According to r2SCAN, Ca3Ni2O7 in Cmc21 has a first-neighbor distance r(Ni–O) of 1.87 angstrom and a first-neighbor distance r(Ca–O) of 2.24 angstrom.

At the r2SCAN level, a randomly substituted solid solution of Fe1.5Ta0.5B in I4/mcm shows an average magnitude of the local Fe spin moment (atomic spheres) of 2.38 μB, an average magnitude of the local Ta spin moment (atomic spheres) of 0.10 μB and an average magnitude of the local B spin moment (atomic spheres) of 0.08 μB.

According to r²SCAN+rVV10 with HSE06 band edges, the V(H) defect in C2H8NNaO6P2 in P-1 (2i, frac. coords. 0.25 0.92 0.98, atomic μ fixed by the host's decomposition phases) has a formation energy (EF = Eg/2) of 0.56 eV.

At the r²SCAN with HSE06 band edges level, C on N's site in Li8N2Se in I41md shows a number of unpaired electrons per defect of charge +3 of 2, a number of unpaired electrons per defect of charge +2 of 1, a number of unpaired electrons per defect of charge 0 of 1 and a number of unpaired electrons per defect of charge -1 of 0.00.

According to r²SCAN+U, the neutral V(Bi) defect in orthorhombic BiMnO3 (Bi-rich chemical potentials) has a change in total magnetic moment of -3 μB.

At the r2SCAN level, the (001) surface plane of Au2PdIn in P4/mmm (top layer PdIn, then 2 Au) shows an electron work function of 4.38 eV.

According to r2SCAN, the (010) surface plane of MgAgAu4 in C2/m (top layer 2 Au, then MgAg) has a perpendicular relaxation of the outermost gold atoms away from the slab's central plane of -0.09 angstrom.

According to HSE06, the (11-2) surface plane of beta-RuP4 in P-1 (top layer P, then P, 2 P, P, P and 3 Ru, from the bulk band edges) has an IP of 6.11 eV.

According to r2SCAN, a dilute Hf solute on Nb's site in Nb3B2 in P4/mbm has a ΔH_sol at saturation of 0.19 eV and a change in volume on solute incorporation of 2.5 Å³ per solute atom.

At the r2SCAN level, the (10-11) surface plane of InSiO3 in P-31m (top layer O, then O and In, from the bulk band edges) shows an IP of 7.08 eV.

According to r²SCAN with HSE06 band edges, the V(Be) defect in Cd3BeS4 in P-43m (remark: further charges may be stable) has a ZPL energy for electron capture by the -1 charge state of 1.51 eV, a lattice reorganization energy λ (e⁻ capture, initial q = -1) of 0.54 eV, an average phonon energy for electron capture in charge state -1 of 21 meV, a HR factor S, lower limit (e⁻ capture, charge state -1) of 25.2, a configuration-coordinate crossing-point barrier for electron capture by the -1 charge state of 0.44 eV and a peak emission energy Eem for electron capture at charge -1 (if radiative) of 0.97 eV.

According to r²SCAN with HSE06 band edges, the Se(i) defect in Zn3BeSe4 in P-43m (growth conditions giving the lowest defect formation energy) has a formation energy (EF = Eg/2) of 2.47 eV.